Computed values

Formula  Symmetry  Functional  Formation energy [eV/atom]
NaRh2NbO6  No. 12  r2SCAN  -1.7